Task: estimate the LDA result for Cr3Si-type Nb3Si (+2.4% isotropic strain within the (111) plane).
Answer: density of states N(E) averaged over approximately EF ± 0.2 eV 1.278 states/eV per atom, strain energy 15.70 meV atom⁻¹ and avg. in-plane stress (+ = tension) 6.259 GPa